Calculated properties

When dolomite (calcium magnesium dicarbonate) is calculated with DFT-HSE06, the computed band gap is 7.21 eV. When NaSrBiO3 (P21/m) is calculated with DFT-HSE06, the computed band gap is 3.31 eV. When AlYBaTe4 (P2_1/m) is calculated with DFT-HSE06, the computed band gap is 1.40 eV. When TlSeO4 (R32) is calculated with DFT-HSE06, the computed band gap is 2.93 eV. When MnGdRbSe3 (Cmcm) is calculated with r2SCAN+rVV10, the computed band gap is 2.01 eV. When Na3Sr2NpS6 (C2/m) is calculated with DFT-HSE06, the computed band gap is 1.82 eV. We ran DFT-HSE06 on MoTiInO6 (P4_2nm) and found that its computed band gap is 2.09 eV. We ran DFT-HSE06 on C7H7Cl2NO2S (P-1) and found that its computed band gap is 4.59 eV. When IrFe3Hf4 (Pmmm) is calculated with DFT-r2SCAN, the computed band gap is 0.00 eV. We ran DFT-r2SCAN on CaMg5 (P6/mmm) and found that its computed band gap is 0.00 eV. When ZnLa5Si2 (I4/mcm) is calculated with DFT-r2SCAN, the computed band gap is 0.00 eV. When Fe2Ti3Sn(PO4)6 (P1) is calculated with DFT-HSE06, the computed band gap is 1.41 eV. When MnMg4N4 (P-1) is calculated with DFT-HSE06, the computed band gap is 1.49 eV. We ran DFT-HSE06 on SmPr2Rb3O6 (C2/m) (remark: 4f levels left out) and found that its computed band gap is 4.82 eV. We ran DFT-HSE06 on Ni14GeSi (P4/mmm) and found that its computed band gap is 0.00 eV. When Na2CN2 (sodium cyanamide) (C2/m) is calculated with DFT-HSE06, the computed band gap is 4.52 eV.